{"formula": "LiPdGaF6", "sg": "P-31c", "case": "at 300 K", "xc": "DFT (r2SCAN)", "lattice thermal conductivity (a) [W/(m K)]": 5.7, "lattice thermal conductivity (b) [W/(m K)]": 5.7, "lattice thermal conductivity (c) [W/(m K)]": 6.0}
{"formula": "PbV2O6 (lead(II) metavanadate)", "sg": "C2/m, No. 12", "xc": "r²SCAN and r²SCAN+rVV10", "highest polar longitudinal frequency [cm-1]": 1021}
{"formula": "Y4C7", "sg": "P21/c", "xc": "DFT (r2SCAN)", "nearest neighbours (C–C) [Å]": 1.32, "nearest neighbours (Y–C) [Å]": 2.44}
{"formula": "BaAg2SiSe2S2", "sg": "C2, No. 5", "xc": "r²SCAN+rVV10 and r²SCAN", "mean longitudinal polar phonon [meV]": 20}
{"formula": "rock-salt cadmium(II) telluride", "xc": "PBEsol + spin-orbit coupling", "phonon energy below which half of the resistivity at 77 K lies [meV]": 5.5}
{"formula": "MnGaSe3", "sg": "Pnma, No. 62", "case": "temp. 300 K", "xc": "DFT (r2SCAN)", "frequency below which heat is carried in 100 nm grains (50%) [cm-1]": 51, "frequency below which heat is carried in 100 nm grains (90%) [cm-1]": 99}
{"formula": "Ba4SnSb4", "sg": "P42/nmc, No. 137", "case": "temp. 300 K", "xc": "r²SCAN+rVV10", "lattice thermal conductivity (a) [W/(m K)]": 1.2, "lattice thermal conductivity (b) [W/(m K)]": 1.2, "lattice thermal conductivity (c) [W/(m K)]": 1.0}
{"formula": "KPO2NH", "sg": "R-3, No. 148", "case": "XPS N 1s signal, reference: TiN, in space group 225", "xc": "DFT (r2SCAN)", "binding energy from the valence band top [eV]": 396.74, "binding energy shift [eV]": -0.43, "initial state part of the shift [eV]": -3.01, "screening part of the shift [eV]": 2.57}
{"formula": "3R-molybdenum(IV) selenide", "case": "electrons as charge carriers", "xc": "PBEsol on HSE06 bands + spin-orbit coupling", "remark": "The mobility isn't shown to be converged with the carriers' mesh of wavevectors; The power factor isn't converged with the carriers' mesh of wavevectors", "effective density of states at 300 K [×10¹⁹ per cm³]": 4.2, "modelled Seebeck coefficient at 1e18 per cm3 at 300 K [μV/K]": -460, "modelled highest power factor at 300 K [μW/(cm K²)]": 39, "electronic permittivity": 12.0, "static permittivity": 12.4, "highest phonon energy [meV]": 43}
{"formula": "ScSnNbO6", "sg": "P42nm, No. 102", "xc": "DFT (r2SCAN)", "strongest infrared line [cm-1]": 328, "strongest infrared line's intensity [km/mol]": 3918, "total infrared intensity [km/mol]": 12922, "highest polar longitudinal frequency [cm-1]": 785}
{"formula": "Bi3ScS6", "sg": "P21/m, No. 11", "xc": "r²SCAN+rVV10", "vibrational free energy (50 K) [meV/atom]": 30, "vibrational free energy (100 K) [meV/atom]": 25, "vibrational free energy (200 K) [meV/atom]": 4, "vibrational free energy (298 K) [meV/atom]": -28, "vibrational free energy (600 K) [meV/atom]": -170, "vibrational free energy (1000 K) [meV/atom]": -416}
{"formula": "Y4N2SeS2", "sg": "C2/m, No. 12", "case": "electrons as charge carriers", "xc": "r²SCAN + spin-orbit coupling", "Seebeck coefficient at 300 K (doping 1e+18 per cm³) [μV/K]": -561, "Seebeck coefficient at 300 K (doping 1e+19 per cm³) [μV/K]": -364, "Seebeck coefficient at 300 K (doping 1e+20 per cm³) [μV/K]": -177, "Seebeck coefficient at 300 K (doping 1e+21 per cm³) [μV/K]": -30}
{"formula": "Cu2ZnGeTe2S2", "sg": "C2, No. 5", "xc": "DFT (r2SCAN)", "elastic constant (C46) [GPa]": 1.9}
{"formula": "BaGeN2", "sg": "Cmce, No. 64", "case": "temp. 600 K", "xc": "DFT (r2SCAN)", "median free path (heat carriers) [nm]": 5.4, "median speed (heat carriers) [km/s]": 2.4, "median lifetime (heat carriers) [ps]": 2.7}
{"formula": "calcite-type gallium orthoborate", "case": "temp. 600 K", "xc": "DFT (r2SCAN)", "lattice thermal conductivity (a) [W/(m K)]": 8.2, "lattice thermal conductivity (b) [W/(m K)]": 8.2, "lattice thermal conductivity (c) [W/(m K)]": 8.1}
{"formula": "Ba2Ca2BiAsO", "sg": "I4mm, No. 107", "xc": "r²SCAN+rVV10", "mean on site force constant (Ba) [N/m]": 65, "mean on site force constant (Ca) [N/m]": 86, "mean on site force constant (Bi) [N/m]": 80, "mean on site force constant (As) [N/m]": 63, "mean on site force constant (O) [N/m]": 82}